{"formula": "Na₂HgTe₂", "sg": "I4/mmm", "xc": "r²SCAN", "atomic volume [Å^3/atom]": 37}
{"formula": "Cd5AuAg2", "sg": "Immm", "xc": "MACE-MPA-0 (machine-learned potential)", "remark": "doubtful: it relaxed to a cell whose proportions differ from the given one's by over 8%", "atomic volume [Å^3/atom]": 20}
{"formula": "Ba3As2P4N8O6", "sg": "P-1", "case": "+2.4% uniaxial strain along [001]", "xc": "r2SCANh", "atomic volume [Å^3/atom]": 14}
{"formula": "ZnSnSb₂ (zinc tin antimonide)", "sg": "R3m", "xc": "HSE06", "atomic volume [Å^3/atom]": 32}
{"formula": "Ti₂AlN MAX phase", "case": "+2% uniaxial deformation along [1-100]", "xc": "PBEsol", "atomic volume [Å^3/atom]": 13}
{"formula": "SO₂Cl₂ (sulfuryl chloride)", "sg": "Fdd2", "case": "pressure: 4 GPa", "xc": "r2SCAN+D3(BJ)", "atomic volume [Å^3/atom]": 17}
{"formula": "3R-MoSSe", "sg": "R3m", "case": "+1.5% isotropic strain within the (0001) plane", "xc": "PET-OMat-S+D3(BJ) (machine-learned potential)", "atomic volume [Å^3/atom]": 19}
{"formula": "PbSi₂Ge", "sg": "Cm", "xc": "PET-OMAD-S (machine-learned potential)", "atomic volume [Å^3/atom]": 25}
{"formula": "CdHg4Te5", "sg": "I-4m2", "xc": "PET-MAD-S 1.6 (machine-learned potential)", "atomic volume [Å^3/atom]": 35}
{"formula": "ordered CuIn₀.₅Ga₀.₅S₂", "sg": "I-4", "case": "+1.5% uniaxial deformation along [110]", "xc": "PBEsol", "atomic volume [Å^3/atom]": 20}
{"formula": "W2CoRu5", "sg": "I4/mmm", "xc": "OFR2", "atomic volume [Å^3/atom]": 14}
{"formula": "Ti₂PdAgAl₂", "sg": "P-6m2", "xc": "PET-OMAD-S (machine-learned potential)", "atomic volume [Å^3/atom]": 15}